Calculated properties

Formula, Symmetry, System, Method, Remark, Result
4H-germanium, -, "(0001) face, 19.7 Å slab, dangling bonds saturated with H", DFT (LDA), doubtful: it includes the strain energy of another functional's geometry, surface energy relative to the bulk and H2 molecules 0.214 J/m²
BaSi6N8O, "Cm, No. 8", "Si-site Al (Al_{Si}) (next to 3 N and 1 O), sublattice concentration 1/12", r2SCAN+rVV10, -, net spin moment of the cell 1 μB; largest spin moment on one atom 0.113 μB